Computed values

1. TiPtPd2 (P4/mmm): MACE-MPA-0 (machine-learned potential) bulk modulus B 207 GPa
2. YGaCO (R-3m): SevenNet-l3i5+D3(BJ) (machine-learned potential) bulk modulus B 149 GPa
3. Hf2Zr3MoN6 (P-62m): DFT (PBEsol) bulk modulus B 280 GPa
4. Sb4Se4BrCl3 (P3m1): PET-OMat-S+D3(BJ) (machine-learned potential) bulk modulus B 21 GPa
5. Ca3SeO6 (R-3): PBE0 bulk modulus B 124 GPa
6. W2MoCr (Fm-3m): DFT (PBEsol) bulk modulus B 300 GPa
7. Pt4Sn3SiS4 (P1): DFT (PBEsol) bulk modulus B 138 GPa
8. NbRuIrCo (Pmmm): PET-OMat-S (machine-learned potential) bulk modulus B 256 GPa
9. LiCaCl3 (R3c): DFT (PBEsol) bulk modulus B 28 GPa
10. Ga2AlIn2Sb5 (R3m): MACE-MPA-0 (machine-learned potential) bulk modulus B 46 GPa
11. SnGe3C2 (P3m1): PET-OMAD-S (machine-learned potential) bulk modulus B 102 GPa
12. MgGa2Ge (P4/mmm): DFT (PBEsol) bulk modulus B 60 GPa
13. SrSn3Se4 (Pm-3m): PET-OMAD-S (machine-learned potential) bulk modulus B 45 GPa
14. CaCuSi2 (P63/mmc): DFT (PBEsol) bulk modulus B 76 GPa
15. NaFeO6I (P312): MACE-MPA-0+D3(BJ) (machine-learned potential) bulk modulus B 73 GPa
16. Ti6PtAl (Pm-3): HSE06 hybrid DFT bulk modulus B 147 GPa
17. Ba4SnP (P4/mmm): PET-MAD-S 1.6 (machine-learned potential) bulk modulus B 26 GPa
18. Sr4S3Se (Pm-3m): PET-MAD-S 1.6+D3(BJ) (machine-learned potential) bulk modulus B 52 GPa
19. Ga3BP4 (R3m): DFT (PBEsol) bulk modulus B 96 GPa
20. Ac2SH4 (R-3m): DFT (PBEsol) bulk modulus B 70 GPa
21. Hf3S3Se2Te (R3): PET-OMAD-S+D3(BJ) (machine-learned potential) bulk modulus B 42 GPa
22. Si3Ge11 (R3m): DFT (PBEsol) bulk modulus B 73 GPa
23. GaSc4N5 (I-4): PET-MAD-S 1.6 (machine-learned potential) bulk modulus B 143 GPa
24. Zr8Ni3Ge (P422): DFT (PBEsol) bulk modulus B 127 GPa
25. BaSr2Ca2Te5 (C2/m): MACE-MPA-0 (machine-learned potential) bulk modulus B 34 GPa
26. VMo4 (R-3m): PET-OMAD-S (machine-learned potential) bulk modulus B 244 GPa
27. Ga2AlAsSb2 (P3m1): HSE06 hybrid DFT bulk modulus B 58 GPa
28. Ga4PAs3 (I-42m): DFT (PBEsol) bulk modulus B 73 GPa
29. Mg2NBr (R-3m): DFT (PBEsol) bulk modulus B 82 GPa
30. YCoH6 (R-3m): SevenNet-l3i5 (machine-learned potential) bulk modulus B 93 GPa
31. In4Sn2SeS (I-4): PET-OMAD-S (machine-learned potential) bulk modulus B 40 GPa
32. Be2Cl3I (Cm): rVV10 bulk modulus B 12 GPa